Calculated properties

r2SCAN+rVV10 predicts that the reaction O-H* + AlMe3 → O-AlMe2* + CH4 (AlMe3 = trimethylaluminium) on methyl-terminated amorphous SiO2 with residual OH (2.8 Si-CH3 and 1.4 OH per nm²), a model of SiOCH (1.45 nm² cell) (remark: one patch of a glass that a learned potential made; the slab may have a lower form) has a bond distance of the new Al-O bond in the final state of 1.71 Å.
LAK on r2SCAN geometries predicts that an O atom (neighbours Ga at 1.94 Å (which has 5 O), Ga at 2.00 Å (4 O), Zn at 2.02 Å (5 O), Zn at 2.06 Å (5 O); 2.85 Å from the defect) at an O vacancy (charge +1; the missing O was bonded to 3 Ga; nearest metals Ga at 1.8 Å, Ga at 2.0 Å, Ga at 2.2 Å, Ga at 3.1 Å and Zn at 3.1 Å) in amorphous In-Ga-Zn-O (In:Ga:Zn = 1:4:1) (remark: not checked against measurements; a learned potential made the glass; it may ionize in a larger cell; this form is never the stable one in HSE06) has a ¹⁷O Fermi contact term of -111 MHz, a principal ¹⁷O hyperfine coupling constant of smallest magnitude of -103 MHz, a ¹⁷O hyperfine principal value (intermediate in magnitude) of -103 MHz and a largest-magnitude principal value of the ¹⁷O hyperfine tensor of -127 MHz.